Calculated properties

* bare Mo(110) versus amorphous Al2O3 with 7.2 F per nm², initial uptake of MoF6 with no inhibitor, precursor at 10 Pa: transition-state theory on r2SCAN+rVV10 (no better than guessing on published processes) (remark: this method missed its lab check on sticking probabilities; first steps on ideal surfaces, not a film's selectivity; one patch of a glass that a learned potential made; the slab has a lower form; this approach missed its lab check on selectivity; uptake on Mo(110) may be too high; uptake on fluorinated Al2O3 is rough) log10 of the uptake rate on Mo(110) over that on fluorinated Al2O3 (250 °C) 0.0